Calculated properties

At the r2SCAN level, AlN₅Ti₃ [No. 12] shows an E_f of -1.57 eV per atom.

At the r2SCAN level, In₂N₅NbZn₂ [No. 1] shows an E_f of -0.39 eV per atom.

According to r2SCAN+rVV10, Sc₂Te₅V [No. 7] has an E_f of -1.08 eV per atom.

At the r2SCAN+rVV10 level, HfNb₂O₇ [No. 62] shows an E_f of -3.19 eV per atom.